Calculated properties

At the HSE06+D3(BJ) level, F_O at a singly Si-coordinated O dangling-bond site near the amorphous SiO₂/1L-MoS₂ interface (0.5 Å into the amorphous SiO2 from interface 1) (remark: one site in one model) shows a total spin magnetization in charge state 0 of 0.00 Bohr magnetons, a d_min of the F atom (bond to Si, q = 0) of 1.570 Å and an IAO charge of the F atom, charge state 0 of -0.55 e.
At the DFT-HSE06 level, the V_O + 2H defect close to the Si₄O₅N₂/Si(001) interface (4.7 Å into the amorphous Si4O5N2 from interface 1) (remark: one site in one model; the passivant doesn't stay bonded at the defect; the defect moves or rebonds away from this site; its rebonding leaves an atom further out short of a bond) shows a total spin magnetization in charge state +3 of 1 Bohr magnetons and a Hirshfeld spin moment of the Si atom carrying the most spin, charge state +3 of 0.67 Bohr magnetons.
At the DFT-HSE06 level, V_O+F near the SiO₂/Si₀.₇₅Ge₀.₂₅(110) interface, with the Si₀.₇₅Ge₀.₂₅ strained to Si (0.3 Å into the amorphous SiO2 from interface 1) (remark: one site in one model) shows a total spin magnetization in charge state 0 of 1 Bohr magnetons, a d_min of the F atom (bond to Si, q = 0) of 1.594 Å, an IAO charge of the F atom, charge state 0 of -0.54 e and a Hirshfeld spin moment of the Si atom carrying the most spin, charge state 0 of 0.49 Bohr magnetons.
At the DFT-HSE06 level, substitutional Ti on an Al site near the amorphous Al₂O₃/amorphous InGaZnO₄ interface (0.5 Å into the amorphous Al2O3 from interface 2, at a site bonded to 4 O) (remark: one site in one model) shows a total spin magnetization in charge state 0 of 1 Bohr magnetons, a d_min of the Ti atom (bond to O, q = 0) of 1.826 Å, an IAO charge of the Ti atom, charge state 0 of 1.36 e and a Hirshfeld spin moment of the Ti atom carrying the most spin, charge state 0 of 0.84 Bohr magnetons.
According to DFT-HSE06, a Si dangling bond (backed by two Si and one O) with added O near the interface of HfO2/SiO2 on Si(001) (0.6 Å into the Si from interface 1, the upper (001) face of Si against SiO2) (remark: one site in one model) has a total spin magnetization in charge state 0 of 1 Bohr magnetons, a d_min of the O atom (bond to Si, q = 0) of 1.547 Å, an IAO charge of the O atom, charge state 0 of -0.88 e and a Hirshfeld spin moment of the O atom carrying the most spin, charge state 0 of 0.21 Bohr magnetons.
According to RPBE-D3(0) on r2SCAN+rVV10 geometries, one P atom on free-standing monolayer h-BN with a four-atom hole (one N and its three neighbours) (at its deepest site) (remark: bonds of the sheet break open) has a magnetic moment from the integrated net spin density of 1 Bohr magnetons, a m_opp,max within the PAW sphere of 0.16 Bohr magnetons and a μ_max (PAW sphere) of 0.38 Bohr magnetons.
At the DFT-HSE06 level, an O vacancy with added F near the interface of amorphous Al2O3 on amorphous SiO2 (2.6 Å into the amorphous Al2O3 from interface 1) (remark: one site in one model) shows a total spin magnetization in charge state 0 of 1 Bohr magnetons, a d_min of the F atom (bond to Al, q = 0) of 1.821 Å, an IAO charge of the F atom, charge state 0 of -0.52 e and a Hirshfeld spin moment of the Al atom carrying the most spin, charge state 0 of 0.47 Bohr magnetons.
At the r2SCAN+rVV10 level, a lone H atom on unsupported graphene having a 21.8° tilt boundary of pentagon-heptagon defects (at the transition state for passing through) (remark: bonds of the sheet break open) shows a magnetic moment from the integrated net spin density of 1 Bohr magnetons.
According to DFT-HSE06, an As-vacancy defect near the interface of pseudomorphically strained In₀.₅Ga₀.₅P on GaAs(001) (2.1 Å into the GaAs from interface 1, at a site bonded to 4 Ga) (remark: one site in one model; the defect moves or rebonds away from this site) has a total spin magnetization in charge state -3 of 0.00 Bohr magnetons and a R_min(Ga-Ga) across the vacancy (charge -3) of 2.42 Å.
According to DFT-HSE06, a V_N–2H complex near the Al₂O₃/Al₀.₂₅Ga₀.₇₅N(0001) interface (1.5 Å into the Al0.25Ga0.75N from interface 1, the Ga face, (0001), of Al0.25Ga0.75N against Al2O3) (remark: one site in one model) has a total spin magnetization in charge state 0 of 1 Bohr magnetons and a Hirshfeld spin moment of the Ga atom carrying the most spin, charge state 0 of 0.28 Bohr magnetons.
According to DFT-HSE06, N on O's site with added H near the interface of amorphous SiO2 on amorphous InGaZnO4 (6.5 Å into the amorphous InGaZnO4 from interface 1) (remark: one site in one model; the passivant doesn't stay bonded at the defect) has a total spin magnetization in charge state +2 of 0.00 Bohr magnetons.
At the DFT-HSE06 level, Sb_Se defect in a free-standing GaSe monolayer (remark: such sites, shapes and spins missed their lab check) shows a μ_spin, net, at charge +1 of 0.0 Bohr magnetons, a shortest Sb–Se bond length, charge state +1 of 2.62 Å, a Q_B(Sb) at q = +1 of -0.05 e, a μ_spin, net, at charge 0 of 1 Bohr magnetons, a shortest Sb–Ga bond length, charge state 0 of 2.59 Å and a Q_B(Sb) at q = 0 of -0.27 e.
According to DFT-HSE06, La on Si's site with added H near the interface of nitrided SiO2 on the polar faces of 4H-SiC (2.9 Å into the 4H-SiC from interface 1, the Si face, (0001), of 4H-SiC against nitrided SiO2) (remark: one site in one model) has a total spin magnetization in charge state +1 of 1 Bohr magnetons and a Hirshfeld spin moment of the C atom carrying the most spin, charge state +1 of 0.32 Bohr magnetons.
At the DFT-HSE06 level, an O monovacancy near the interface of ZnO(11-20) capped with amorphous Al₂O₃ (3.8 Å into the ZnO from interface 1, at a site bonded to 4 Zn) (remark: one site in one model) shows a total spin magnetization in charge state +2 of 0.00 Bohr magnetons and a R_min(Zn-Zn) across the vacancy (charge +2) of 3.97 Å.
At the DFT-HSE06 level, near-interfacial arsenic vacancy in the Al₂O₃/In₀.₅Ga₀.₅As(110) system (7.1 Å into the In0.5Ga0.5As from interface 1, the upper (110) face of In0.5Ga0.5As against Al2O3, at a site bonded to 2 Ga + 2 In) (remark: one site in one model) shows a total spin magnetization in charge state -3 of 0.00 Bohr magnetons and a min. Ga-In distance across vacancy (charge state -3) of 2.67 Å.
According to DFT-HSE06, an O-vacancy–H complex near the interface of SiO₂ on Si₀.₅Ge₀.₅(001) at its own relaxed lattice constant (0.0 Å into the amorphous SiO2 from interface 1) (remark: one site in one model) has a total spin magnetization in charge state 0 of 1 Bohr magnetons, a d_min of the H atom (bond to Si, q = 0) of 1.493 Å, an IAO charge of the H atom, charge state 0 of -0.11 e and a Hirshfeld spin moment of the Ge atom carrying the most spin, charge state 0 of 0.43 Bohr magnetons.
According to DFT-HSE06, an adatom of In on free-standing monolayer 1T-ZrS2 (remark: such sites, shapes and spins missed their lab check) has a μ_spin, net, at charge +2 of 1 Bohr magnetons, a shortest In–S bond length, charge state +2 of 2.61 Å, a vertical height of In above the outermost atomic layer of the monolayer, charge state +2 of 1.63 Å, a Q_B(In) at q = +2 of 1.08 e, a μ_spin, net, at charge +1 of 0.0 Bohr magnetons and a shortest In–S bond length, charge state +1 of 2.98 Å.
According to DFT-HSE06, interstitial H near the interface of SiO2 on the polar faces of Al0.25Ga0.75N (2.6 Å into the Al0.25Ga0.75N from interface 2, the N face, (000-1), of Al0.25Ga0.75N against SiO2, bonded to 1 N at charge +1, bonded to 3 Al at charge -1) (remark: one site in one model; the H stays a proton, with its electrons on the stack's own atoms) has a total spin magnetization in charge state 0 of 1 Bohr magnetons, a d_min of the H atom (bond to N, q = 0) of 1.051 Å, an IAO charge of the H atom, charge state 0 of 0.21 e and a Hirshfeld spin moment of the Ga atom carrying the most spin, charge state 0 of 0.28 Bohr magnetons.
According to HSE06+D3(BJ), S on O's site near the interface of amorphous HfO2 on monolayer WS2 (6.0 Å into the amorphous HfO2 from interface 1, at a site bonded to 3 Hf) (remark: one site in one model) has a total spin magnetization in charge state 0 of 0.00 Bohr magnetons, a d_min of the S atom (bond to Hf, q = 0) of 2.439 Å and an IAO charge of the S atom, charge state 0 of -0.41 e.
At the DFT-HSE06 level, a Si vacancy near the interface of Si2N2O on Si(001) (3.5 Å into the Si from interface 1, at a site bonded to 4 Si) (remark: one site in one model; a broken-symmetry spin state) shows a total spin magnetization in charge state +2 of 0.00 Bohr magnetons, a R_min(Si-Si) across the vacancy (charge +2) of 4.30 Å and a Hirshfeld spin moment of the Si atom carrying the most spin, charge state +2 of -0.39 Bohr magnetons.
At the DFT-HSE06 level, interstitial O near the interface of monoclinic HfO2(001) on amorphous SiO2 (0.3 Å into the monoclinic HfO2 from interface 2, bonded to 2 Si at charge +2, bonded to 2 Si at charge -2) (remark: one site in one model; the defect moves or rebonds away from this site) shows a total spin magnetization in charge state -1 of 1 Bohr magnetons, a d_min of the O atom (bond to Si, q = -1) of 1.595 Å, an IAO charge of the O atom, charge state -1 of -0.91 e and a Hirshfeld spin moment of the O atom carrying the most spin, charge state -1 of 0.73 Bohr magnetons.
According to DFT-HSE06, an In-vacancy defect near the interface of pseudomorphically strained In₀.₅Ga₀.₅As on InP(001) (6.7 Å into the InP from interface 1, at a site bonded to 4 P) (remark: one site in one model) has a total spin magnetization in charge state -3 of 0.00 Bohr magnetons and a R_min(P-P) across the vacancy (charge -3) of 3.67 Å.
According to DFT-HSE06, Zr on Si's site near the interface of orthorhombic Hf0.5Zr0.5O2(100) on amorphous SiO2 (5.9 Å into the amorphous SiO2 from interface 1, at a site bonded to 4 O) (remark: one site in one model) has a total spin magnetization in charge state 0 of 0.00 Bohr magnetons, a d_min of the Zr atom (bond to O, q = 0) of 1.901 Å and an IAO charge of the Zr atom, charge state 0 of 1.75 e.
At the DFT-HSE06 level, near-interfacial V_N in an amorphous Al₂O₃/Si₃N₄ bilayer, both layers amorphous (1.2 Å into the amorphous Si3N4 from interface 2, at a site bonded to 3 Si) (remark: one site in one model) shows a total spin magnetization in charge state -1 of 0.00 Bohr magnetons and a R_min(Si-Si) across the vacancy (charge -1) of 2.33 Å.
According to DFT-HSE06, an O dangling bond (backed by one Si) with added H near the interface of SiO2 on Si(001) under 1.5% biaxial compression (5.4 Å into the amorphous SiO2 from interface 1) (remark: one site in one model) has a total spin magnetization in charge state 0 of 0.00 Bohr magnetons.
At the rev-vdW-DF2 on r2SCAN+rVV10 geometries level, one H guest atom on free-standing monolayer 1H-WS₂ with a top-and-bottom pair of V_S (closest possible) (at the transition state for passing through) shows a magnetic moment from the integrated net spin density of 1 Bohr magnetons.
At the DFT-HSE06 level, substitutional N on an O site near the amorphous HfO₂/amorphous InGa₃Zn₂O₈ interface (0.6 Å into the amorphous InGa3Zn2O8 from interface 1, at a site bonded to 1 Ga + 1 Hf + 1 Zn) (remark: one site in one model) shows a total spin magnetization in charge state +4 of 1 Bohr magnetons, a d_min of the N atom (bond to O, q = +4) of 1.323 Å, an IAO charge of the N atom, charge state +4 of 0.01 e and a Hirshfeld spin moment of the N atom carrying the most spin, charge state +4 of 0.55 Bohr magnetons.
At the DFT-HSE06 level, an Al-vacancy defect near the interface of pseudomorphically strained Al₀.₂₅Ga₀.₇₅N on GaN(0001) (3.5 Å into the Al0.25Ga0.75N from interface 2, the N face, (000-1), of GaN against Al0.25Ga0.75N, at a site bonded to 4 N) (remark: one site in one model) shows a total spin magnetization in charge state -3 of 0.00 Bohr magnetons and a R_min(N-N) across the vacancy (charge -3) of 3.52 Å.
At the HSE06+D3(BJ) level, an O dangling bond (backed by one Al and one H) with F in place of the O near the interface of amorphous Al2O3 on monolayer WSe2 (1.9 Å into the amorphous Al2O3 from interface 2) (remark: one site in one model) shows a total spin magnetization in charge state 0 of 0.00 Bohr magnetons, a d_min of the F atom (bond to Al, q = 0) of 1.847 Å and an IAO charge of the F atom, charge state 0 of -0.50 e.
At the DFT-HSE06 level, interstitial H near the interface of SiO2 on GaN(1-100) (2.1 Å into the amorphous SiO2 from interface 1, bonded to 1 O at charge +1, bonded to 1 Ga at charge -1) (remark: one site in one model; its depth differs with its charge) shows a total spin magnetization in charge state -1 of 0.00 Bohr magnetons, a d_min of the H atom (bond to Ga, q = -1) of 1.581 Å and an IAO charge of the H atom, charge state -1 of -0.16 e.
According to rev-vdW-DF2 on r2SCAN+rVV10 geometries, one Br atom on free-standing graphene with a divacancy whose 4 rim atoms each carry one H (where it lands) has a magnetic moment from the integrated net spin density of 0.96 Bohr magnetons.
According to HSE06+D3(BJ), Mo on Al's site near the interface of amorphous Al2O3 on monolayer MoS2 (2.3 Å into the amorphous Al2O3 from interface 1, at a site bonded to 4 O) (remark: one site in one model) has a total spin magnetization in charge state +2 of 1 Bohr magnetons, a d_min of the Mo atom (bond to O, q = +2) of 1.738 Å, an IAO charge of the Mo atom, charge state +2 of 1.83 e and a Hirshfeld spin moment of the Mo atom carrying the most spin, charge state +2 of 0.79 Bohr magnetons.